MACE-MPA-0 (machine-learned potential) gives GaZnPdRu in No. 216 an average volume per atom of 14.1 Å³/atom.

r²SCAN predicts that AlGaNAs in No. 160 (remark: without LO-TO splitting) has a highest optical phonon frequency at Γ of 681 cm-1.